r²SCAN+rVV10 gives the band of the symmetric C-H stretch of CH3 bonded to Hf (one mode per cell) at the reacting site after the step O-H* + Hf(MeCp)2Me(OMe) → O-Hf(MeCp)2Me* + MeOH on (101) surface of α-cristobalite SiO2 with 4.9 Q³ silanols/nm² (1.6 nm² cell) (remark: the product may have lower forms) a mean length of the stretching bonds of 1.097 Å and a Cartesian force constant between the bond's two atoms (along the bond) of 29.3 eV/Å².